[r2SCAN+rVV10 with HSE06 band edges] α-GeTe [R3m], interstitial Au, with chemical potentials relative to the elements of 0 eV for Au (remark: a lower state may be missing; the defect may not keep this charge in a larger cell; not checked against measurements): formation energy at the VBM for charge state +3 = 1.60 eV, formation energy at the VBM for charge state +2 = 1.30 eV
[r2SCAN with HSE06 band edges] ferroelectric LiNbO3 [R3c], Sb on Li's site, in the growth that favours it most, with chemical potentials relative to the elements of 0 eV for Sb and -2.59 eV for Li (remark: not checked against measurements): formation energy at the VBM for charge state +3 = -7.99 eV, formation energy at the VBM for charge state +2 = -5.01 eV
[r2SCAN with HSE06 band edges] alpha-Ga2O3 [R-3c], Zr on Ga's site, in the growth that favours it most, with chemical potentials relative to the elements of -4.57 eV for Zr and -0.17 eV for Ga (remark: not checked against measurements): formation energy at the VBM for charge state +1 = -2.41 eV, defect formation energy at mid-gap = -0.09 eV
[r2SCAN+rVV10 with HSE06 band edges + a hydrogenic model with r2SCAN's band mass] wurtzite CdS [P6₃mc], Alᵢ center, optimal growth conditions for doping, Al at -0.9 eV on a chemical-potential scale where the pure element is 0 (remark: a lower state may be missing; not checked against measurements): formation energy at the VBM for charge state 0 = 2.97 eV
[r2SCAN with HSE06 band edges] rutile GeO₂ [P4₂/mnm], Cl(O) center, growth conditions chosen to minimise the dopant's formation energy, chemical potentials of -1.37 eV (Cl) and -2.73 eV (O) referenced to the elements (remark: not converged with the cell's size; not checked against measurements): formation energy at the VBM for charge state +1 = 0.96 eV, defect formation energy at mid-gap = 2.84 eV
[r2SCAN with HSE06 band edges + a hydrogenic model with r2SCAN's band mass] wurtzite GaN [P63mc], Se on N's site, in the growth that favours it most, with chemical potentials relative to the elements of -1.11 eV for Se and -1.03 eV for N (remark: not converged with the cell's size; not checked against measurements): formation energy at the VBM for charge state 0 = 3.47 eV
[r2SCAN+rVV10 with HSE06 band edges + a hydrogenic model with r2SCAN's band mass] InSb, S(Sb) center, growth conditions chosen to minimise the dopant's formation energy, chemical potentials of -1.04 eV (S) and -0.03 eV (Sb) referenced to the elements (remark: an unsure finite-size correction; not checked against measurements): formation energy at the VBM for charge state 0 = 0.58 eV
[r2SCAN+rVV10 with HSE06 band edges] InP, Moᵢ center, optimal growth conditions for doping, Mo at -0.74 eV on a chemical-potential scale where the pure element is 0 (remark: a lower state may be missing; not checked against measurements): formation energy at the VBM for charge state +2 = 2.77 eV, formation energy at the VBM for charge state +1 = 3.33 eV, defect formation energy at mid-gap = 4.04 eV